A neutral aluminum-on-gallium antisite defect (Al_Ga) (site 3 of 3) in monoclinic Ga3AlNAs3 (Pm, #6) (calculated in a cell of 32 atoms) was studied in DFT (r2SCAN), where its maximum host-atom displacement equals 0.042 Å. Within DFT (r2SCAN), a neutral interstitial lithium atom (Li_i) in cubic Rb2NaInF6 (Fm-3m, #225) (calculated in a cell of 30 atoms) is found to have a maximum host-atom displacement of 0.900 Å. Within DFT (r2SCAN), a neutral Pt vacancy (9-fold site) in YPt3P (Pm) (30-atom cell) is found to have a maximum host-atom displacement of 0.174 Å. A neutral bismuth self-interstitial (Bi_i) in cubic Y4Sb3Bi (Pm-3m, #221) (calculated in a cell of 32 atoms) was studied in DFT (r2SCAN), where its maximum host-atom displacement equals 2.554 Å.